Computed values

- WMoN2 (P3m1), O substituting for N (site 2 of 4), 1 in 16: DFT (PBE) DOS within ~0.4 eV of EF 0.435 states/eV per atom
- tetragonal platinum nickel germanide PtNiGe (I-4m2): DFT (PBE) DOS within ~0.4 eV of EF 0.374 states/eV per atom
- rhombohedral PdCu3 intermetallic (R-3m), Zn_Pd, under -1% of biaxial strain in the (111) plane, 25% Zn: WC DOS within ~0.4 eV of EF 0.290 states/eV per atom
- hexagonal titanium selenide Ti3Se4 (P6_3/m), neutral V_Se (6-fold site), 28-atom cell: DFT (PBE) DOS within ~0.4 eV of EF 0.674 states/eV per atom
- monoclinic Mg2ZnSi2GeP6 (Cm), S_P (next to 1 Ge, 2 Mg and 1 Zn), 16.7% S: DFT (r2SCAN) DOS within ~0.4 eV of EF 0.164 states/eV per atom
- LaPt5 (P6/mmm), neutral B interstitial, 36-atom cell: DFT (PBEsol) DOS within ~0.4 eV of EF 0.655 states/eV per atom
- trigonal TiMo3CN3 (P3m1), neutral Ti_Mo (site 3 of 3), 32-atom cell: DFT (r2SCAN) DOS within ~0.4 eV of EF 0.335 states/eV per atom
- 1T-TiS2, Sc_Ti, under +3% of biaxial strain in the (0001) plane, 16.7% Sc: DFT-LDA DOS within ~0.4 eV of EF 0.235 states/eV per atom
- W3VS8 (Pmm2), neutral V-on-W antisite (site 2 of 3), 24-atom cell: PBE+D3(BJ) (remark: doubtful) DOS within ~0.4 eV of EF 0.354 states/eV per atom
- hexagonal HfZrFe4 intermetallic (P-6m2): r2SCAN+rVV10 DOS within ~0.4 eV of EF 0.519 states/eV per atom, spin polarization P close to the Fermi level -1.48 %, maximum spin magnetic moment on a single atom 2.417 μ_B
- δ-MoN (P6_3mc), neutral V_N (site 2 of 2), 32-atom cell: DFT (PBEsol) DOS within ~0.4 eV of EF 0.439 states/eV per atom
- cubic Ta3Fe intermetallic (Fm-3m), vanadium dopant on a Ta site (next to 4 Fe and 4 Ta), 1 in 24: PBE+rVV10L DOS within ~0.4 eV of EF 0.811 states/eV per atom